Calculated properties

hybrid DFT (HSE06) predicts that N(O) in magnesium metagermanate ilmenite (remark: further charges may be stable) has a (3+/2+) triple donor level above the valence band of 1.57 eV, a (3+/2+) triple donor level below the conduction band of 4.37 eV, a (2+/0) transition level above the valence band of 1.75 eV, a (2+/0) transition level below the conduction band of 4.19 eV, an acceptor ionization energy (0/1-) of 2.89 eV and a (0/1-) acceptor level below the conduction band of 3.04 eV. DFT (r2SCAN) gives the (10-11) surface of alpha-titanium in No. 194 (outermost layer Ti, subsurface Ti) an isotropic part of the surface stress tensor (positive for tension) of 1.2 N/m. hybrid DFT (HSE06) gives the (10-11) surface of BiSrBa3O6 in No. 148 (outermost layer half a plane of Bi, subsurface O and BaO, from the bulk band edges) an electron affinity χ of 1.86 eV. r2SCAN with HSE06 band edges gives N(O) in HfCa2O4 in No. 55 (Wyckoff position 4g (0.23, 0.04, 0)) an unpaired electron number in the q = +3 state of 0.00, an unpaired electron number in the q = +2 state of 1, an unpaired electron number in the q = +1 state of 2, an unpaired electron number in the q = 0 state of 1 and an unpaired electron number in the q = -1 state of 0.00. DFT (r2SCAN) predicts that the (S(C)–N(C)) defect complex in 4H-silicon carbide in No. 186 has a pair binding energy (isolated defects minus complex) for N(C)[1+] + S(C)[2+] → (N(C)–S(C))[3+] of -0.90 eV, a pair binding energy (isolated defects minus complex) for N(C)[1+] + S(C)[1+] → (N(C)–S(C))[2+] of -0.33 eV and a pair binding energy (isolated defects minus complex) for N(C)[1+] + S(C)[0] → (N(C)–S(C))[1+] of 0.33 eV. DFT (r2SCAN) gives the (001) surface of SrBaSi in No. 62 (outermost layer Ba, subsurface Si, from the bulk band edges) an ionisation energy of 1.94 eV. hybrid DFT (HSE06) predicts that the (Ta(Hf)–Ga(Hf)) defect complex in ordered Hf0.5Zr0.5O2 in No. 7 (atomically ordered alloy) (remark: some electrons of Ga_Hf–Ta_Hf(-5) may be the host's own; Ga_Hf–Ta_Hf(-5) may not be converged; the host may rearrange around Ga_Hf–Ta_Hf(-5); some electrons of Ga_Hf(-3) may be the host's own; the host may rearrange around Ga_Hf(-3); some electrons of Ta_Hf(-4) may be the host's own) has a pair binding energy (isolated defects minus complex) for EF at the CBM of -0.83 eV. r2SCAN+U gives a statistically disordered mixed crystal of V0.75Ru0.25O2 in No. 51 (remark: The cell didn't keep the structure that is given, since the atoms of one kind of site moved 0.13 Å together, so its values are those of a distorted form) a mean magnitude of ms(Ru) inside atomic spheres of 0.97 Bohr magnetons, a mean magnitude of ms(V) inside atomic spheres of 0.85 Bohr magnetons and a mean magnitude of ms(O) inside atomic spheres of 0.05 Bohr magnetons. DFT (r2SCAN) predicts that the (111) surface of L21 InAg2Sc (outermost layer Ag, subsurface In and, on the other side, outermost layer Sc, subsurface Ag) has a γ_avg of 1.28 J/m2 and a mean surface stress (fxx + fyy)/2 (tension positive) of 1.0 N/m. hybrid DFT (HSE06) gives the (001) surface of BaSr3Ti4O12 in P4/mmm (ending in BaO over TiO2, from the bulk band edges) an ionisation energy of 3.66 eV. DFT (r2SCAN) gives the (001) surface of beta-bismuth trifluoride (outermost layer F (out of 3 F), subsurface 2 F (out of 3 F) and Bi) an outward relaxation of surface F atoms relative to the slab center of 0.08 Å. r2SCAN+rVV10 with HSE06 band edges predicts that N(O) in C10H12La2O16 in No. 14 (on the 4e position, fractional coordinates 0.03, 0.7, 0.1) has an emission FWHM at 300 K for hole capture in charge state -1 of 0.71 eV. DFT (r2SCAN) gives the (110) surface of ordered CuInSe0.5S1.5 in No. 5 (outermost layer S, subsurface In, from the bulk band edges) an electron affinity χ of 5.01 eV. DFT (r2SCAN) gives the (Si(Hf)–La(Hf)) defect complex in baddeleyite-type hafnium oxide a metastable (1-/2-) double acceptor level above the valence band of 4.57 eV. DFT (r2SCAN) gives the (11-2) surface of YScGeO5 in C2/c (ending in O over O and O) an outward relaxation of surface O atoms relative to the slab center of -0.09 Å. DFT (r2SCAN) gives the (310) surface of V5Sb4 in No. 87 (outermost layer Sb, subsurface V, Sb and V) an outward relaxation of surface Sb atoms relative to the slab center of 0.00 Å.